Formula; Space group; Theory; Remark; Volume [Å3/atom]
Pd8AgZn2; Immm; DFT-r2SCAN; -; 15.2
PbBrI; Pnma; PET-MAD-S 1.6+D3(BJ) (machine-learned potential); -; 34.0
TiTaNi2Si2; Amm2; DFT-PBEsol; -; 13.4
TiAs; Cmcm; DFT-r2SCAN; -; 17.3
Cs2KMoCl6; Fm-3m; MACE-MPA-0+D3(BJ) (machine-learned potential); -; 31.7
Al3GaSe2S2; Cm; r²SCAN+D3(BJ); doubtful; 24.1
VFeNiZn3; I4/mmm; SevenNet-l3i5 (machine-learned potential); -; 12.8
BaAlGaB2O7; R3; DFT-PBEsol; -; 15.2
USSe; Pnma; MACE-MPA-0 (machine-learned potential); -; 21.3
La4Au6CuAgAl8; I-42m; SevenNet-0 (machine-learned potential); -; 20.8
Ba2Pb2HfZr3O12; P-4m2; DFT-HSE06; -; 14.5
double perovskite NaBa2O6I; -; MACE-MPA-0 (machine-learned potential); -; 15.2